DFT results

Q: What does r2SCAN+SOC give for YInCu (I4mm)?
A: The computed E_gap is 0.00 eV.

Q: What does MS-B86bl give for the Rh-Sn compound RhSn2 (I4/mcm, tetragonal) (+1% biaxial strain in the (110) plane)?
A: The mean density of states in a window of roughly ±0.2 eV centred on E_F is 0.402 states/eV per atom, the energy relative to the unstrained structure is 2.650 meV per atom and the mean biaxial stress (tension positive) is 2.144 GPa.

Task: estimate the hybrid DFT (HSE06) result for the La-Pd-Ga compound LaPdGa3 (I4mm, tetragonal).
Answer: mean density of states in a window of roughly ±0.2 eV centred on E_F 0.349 states/eV per atom

Q: What does DFT (r2SCAN) give for PtRbO6Cl (P312, trigonal) (-1% uniaxial strain along [0001])?
A: The energy relative to the unstrained structure is 0.299 meV per atom and the stress along the uniaxial loading direction (positive for tension) is -0.657 GPa.

Task: estimate the MN15 result for MgAg2Sr2O2Se2 (I4/mmm, tetragonal).
Answer: computed E_gap 3.40 eV

Q: What does hybrid DFT (HSE06) give for the Zr-Co-Au compound Zr2Co2Au (Immm, orthorhombic) (remark: doubtful: it relaxed to a cell whose proportions differ from the given one's by over 8%)?
A: The mean density of states in a window of roughly ±0.2 eV centred on E_F is 0.510 states/eV per atom, the degree of spin polarisation around E_F is -8.64 % and the maximum site-projected spin moment is 1.690 Bohr magnetons.

Q: What does hybrid DFT (HSE06) give for the Ta-Ni-Cu compound TaNi2Cu (Pmmm, orthorhombic)?
A: The bulk modulus is 196 GPa.

Q: What does DFT (LDA) give for the Pd-Ag compound Pd5Ag (P4/mmm, tetragonal)?
A: The volume per atom is 14.4 Å^3/atom.